CuGaSi2P4 (Pc), (010) surface, slab: large / the study of adsorption in HSE06+D4 (starting from r2SCAN's structures) / E_ads(H) from HSE06+D4: -0.37 eV
Ca6Zn2As2Se5 (R-3m) / G0W0 with spin-orbit coupling / calculated bandgap: 1.78 eV
FeSi (Pm-3m) / r2SCAN meta-GGA / ρ: 6.87 g/cm³ / decomposition energy (negative if stable): 6 meV per atom / cohesive energy: 4.94 eV atom⁻¹ / N(E_F): 0.13 per eV per atom [observed: FeSi (P213): density = 6.1 g/cm³ (300 K)]
LaNi4 intermetallic (R-3m) / r2SCAN meta-GGA / calculated bandgap: 0.00 eV
SrPd2As2 (strontium palladium arsenide) (P4/nmm) / r2SCAN meta-GGA / bulk modulus: 96 GPa
PdSeO4 (C2/c) / r2SCAN+rVV10 / bulk modulus: 29 GPa
NaCa2NTe (P4/mmm) / DFT (PBEsol) / total magnetic moment per atom: 0.00 μ_B/atom
HfNi6Si4 (P-6m2) / r2SCAN meta-GGA / shear modulus: 84 GPa / tensile modulus: 222 GPa
Cu2ZnSnSeS3 (P1) / an optimally tuned hybrid (PBE-based, with a spin-orbit correction) / calculated difference between the minimum direct gap and the fundamental gap with the optimally tuned hybrid functional: 0.00 eV
Lu5Cu4Zr10N20 (lutetium copper zirconium nitride) (C2/m) / r2SCAN meta-GGA / ΔE_f: -1.54 eV atom⁻¹
Zr5N6 (P-3m1), (0001) surface / r2SCAN meta-GGA / H2O adsorption energy ΔE_ads in the molecular state from r2SCAN: -0.49 eV
HfNb2C3 (Immm), (010) surface / r2SCAN meta-GGA / vacuum work function: 3.44 eV